{"formula": "CuBr", "sg": "Fm-3m", "xc": "HSE06 hybrid DFT", "magnetization M [μB per atom]": 0.00}